First-principles data

According to DFT (PBEsol), Y$_2$Co$_4$SiGe in C2/m, No. 12 ((2,2) superlattice) has a mean interatomic distance between silicon and its 5 nearest neighbouring atoms of 2.272 Å and a mean interatomic distance between germanium and its 5 nearest neighbouring atoms of 2.326 Å.